{"formula": "Eu-Pb compound EuPb₃", "sg": "P4/mmm", "xc": "DFT (PBEsol)", "magnetic moment per atom [μB per atom]": 0.00}
{"formula": "vanadium iron chloride (VFeCl₆)", "case": "2D form", "xc": "DFT (PBEsol)", "workfunction [eV]": 6.17}